Computed values

According to r2SCAN+rVV10, K₂SnTe₄Zr (space group P2/m, monoclinic) has an interband contribution to ε2 at 0.5 eV of 0.24, an interband contribution to ε2 at 0.75 eV of 1.2, an interband contribution to ε2 at 1 eV of 8.4, an interband contribution to ε2 at 1.25 eV of 15, an interband contribution to ε2 at 1.5 eV of 13 and an interband contribution to ε2 at 2 eV of 4.1.

At the r2SCAN level, Au₂GaNa₆ (space group R3̄m, rhombohedral) shows an interband contribution to ε2 at 3 eV of 5.2 and an interband contribution to ε2 at 5 eV of 2.1.

At the r2SCAN level, MgPd₂Y (space group Fm3̄m, cubic) shows an interband contribution to ε2 at 0.5 eV of 127, an interband contribution to ε2 at 0.75 eV of 26, an interband contribution to ε2 at 1 eV of 9.0, an interband contribution to ε2 at 1.25 eV of 4.2, an interband contribution to ε2 at 1.5 eV of 2.5 and an interband contribution to ε2 at 2 eV of 5.0.

According to r2SCAN, La2PtAu3Sn4 (space group P-4m2) has an interband contribution to ε2 at 3 eV of 12 and an interband contribution to ε2 at 5 eV of 7.2.

At the r2SCAN level, Co₂In₂Ir₂MnTi (space group P4̄m2, tetragonal) shows an interband contribution to ε2 at 0.5 eV of 21, an interband contribution to ε2 at 0.75 eV of 17, an interband contribution to ε2 at 1 eV of 20, an interband contribution to ε2 at 1.25 eV of 26, an interband contribution to ε2 at 1.5 eV of 21 and an interband contribution to ε2 at 2 eV of 27.

At the r2SCAN level, Sc10C3Sb4 (space group I4/mmm) shows an interband contribution to ε2 at 3 eV of 11 and an interband contribution to ε2 at 5 eV of 9.0.

According to r2SCAN, AuGe₄La₂Rh₃ (space group P4̄m2, tetragonal) has an interband contribution to ε2 at 0.5 eV of 82, an interband contribution to ε2 at 0.75 eV of 58, an interband contribution to ε2 at 1 eV of 33, an interband contribution to ε2 at 1.25 eV of 24, an interband contribution to ε2 at 1.5 eV of 14 and an interband contribution to ε2 at 2 eV of 11.

According to r2SCAN, MoNb₄Rh₅ (space group Pmmm, orthorhombic) has an interband contribution to ε2 at 0.5 eV of 70, an interband contribution to ε2 at 0.75 eV of 29, an interband contribution to ε2 at 1 eV of 22, an interband contribution to ε2 at 1.25 eV of 26, an interband contribution to ε2 at 1.5 eV of 30 and an interband contribution to ε2 at 2 eV of 38.

At the r2SCAN level, Sr2Pd6ZnB (space group R-3m) shows an interband contribution to ε2 at 0.5 eV of 17, an interband contribution to ε2 at 0.75 eV of 14, an interband contribution to ε2 at 1 eV of 23, an interband contribution to ε2 at 1.25 eV of 22, an interband contribution to ε2 at 1.5 eV of 23 and an interband contribution to ε2 at 2 eV of 23.

According to r2SCAN, Ir₂PdRh (space group R3̄m, rhombohedral) has an interband contribution to ε2 at 0.5 eV of 266, an interband contribution to ε2 at 0.75 eV of 129, an interband contribution to ε2 at 1 eV of 75, an interband contribution to ε2 at 1.25 eV of 48, an interband contribution to ε2 at 1.5 eV of 39 and an interband contribution to ε2 at 2 eV of 28.

According to r2SCAN, Ge₂Rh₂Yb (space group I4/mmm, tetragonal) has an interband contribution to ε2 at 3 eV of 10 and an interband contribution to ε2 at 5 eV of 6.0.

According to r2SCAN, AsB₂Hf₂Ru₅ (space group P4/mbm, tetragonal) has an interband contribution to ε2 at 0.5 eV of 23, an interband contribution to ε2 at 0.75 eV of 15, an interband contribution to ε2 at 1 eV of 13, an interband contribution to ε2 at 1.25 eV of 11, an interband contribution to ε2 at 1.5 eV of 14 and an interband contribution to ε2 at 2 eV of 22.

At the r2SCAN level, Au₂La₂SiSn (space group P3m1, trigonal) shows an interband contribution to ε2 at 3 eV of 11 and an interband contribution to ε2 at 5 eV of 10.

According to r2SCAN, MgNiSn (space group Pnma) has an interband contribution to ε2 at 0.5 eV of 68, an interband contribution to ε2 at 0.75 eV of 43, an interband contribution to ε2 at 1 eV of 29, an interband contribution to ε2 at 1.25 eV of 25, an interband contribution to ε2 at 1.5 eV of 15 and an interband contribution to ε2 at 2 eV of 10.

At the r2SCAN level, CuHf₂Pt₉ (space group P4/mmm, tetragonal) shows an interband contribution to ε2 at 0.5 eV of 48, an interband contribution to ε2 at 0.75 eV of 33, an interband contribution to ε2 at 1 eV of 27, an interband contribution to ε2 at 1.25 eV of 23, an interband contribution to ε2 at 1.5 eV of 27 and an interband contribution to ε2 at 2 eV of 37.

At the r2SCAN level, Ag₂Ba₂LaO₈Ta (space group P4/mmm, tetragonal) shows an interband contribution to ε2 at 3 eV of 0.60 and an interband contribution to ε2 at 5 eV of 2.3.

According to r2SCAN, Cu₄Hf₃Si₄ (space group Immm, orthorhombic) has an interband contribution to ε2 at 3 eV of 19 and an interband contribution to ε2 at 5 eV of 11.

At the r2SCAN level, Cr₃MnNb₂ (space group R3̄m, rhombohedral) shows an interband contribution to ε2 at 0.5 eV of 61, an interband contribution to ε2 at 0.75 eV of 52, an interband contribution to ε2 at 1 eV of 42, an interband contribution to ε2 at 1.25 eV of 36, an interband contribution to ε2 at 1.5 eV of 37 and an interband contribution to ε2 at 2 eV of 37.

At the r2SCAN level, Ag₅Al₅Zn₂ (space group C2/m, monoclinic) shows an interband contribution to ε2 at 3 eV of 9.8 and an interband contribution to ε2 at 5 eV of 2.5.

According to r2SCAN, AlFeV₂ (space group I4/mmm, tetragonal) has an interband contribution to ε2 at 3 eV of 20 and an interband contribution to ε2 at 5 eV of 8.4.

According to r2SCAN, BaGePt₄ (space group C2/m, monoclinic) has an interband contribution to ε2 at 0.5 eV of 62, an interband contribution to ε2 at 0.75 eV of 46, an interband contribution to ε2 at 1 eV of 43, an interband contribution to ε2 at 1.25 eV of 36, an interband contribution to ε2 at 1.5 eV of 27 and an interband contribution to ε2 at 2 eV of 20.

According to r2SCAN, YCo2NiB (space group P4/mmm) has an interband contribution to ε2 at 3 eV of 12 and an interband contribution to ε2 at 5 eV of 7.2.

According to r2SCAN, YScAg2 (space group P4/mmm) has an interband contribution to ε2 at 3 eV of 7.0 and an interband contribution to ε2 at 5 eV of 5.8.

At the r2SCAN level, Ti4Sn2N (space group I4/mmm) shows an interband contribution to ε2 at 0.5 eV of 50, an interband contribution to ε2 at 0.75 eV of 40, an interband contribution to ε2 at 1 eV of 37, an interband contribution to ε2 at 1.25 eV of 23, an interband contribution to ε2 at 1.5 eV of 18 and an interband contribution to ε2 at 2 eV of 16.